formula, system, method, remark, energy change per molecule added on taking the packing density from 3.72 to 4.34 per nm² (negative if energy is released) [eV], energy change per molecule added on taking the packing density from 4.34 to 5.21 per nm² (negative if energy is released) [eV]
clean niobium (110) surface, "ordered monolayer of the amine C8H19N (R-NH2 → RNH2*, R = octyl)", rev-vdW-DF2, "not checked against measurements; a small difference, which magnifies errors", -1.2, -1.0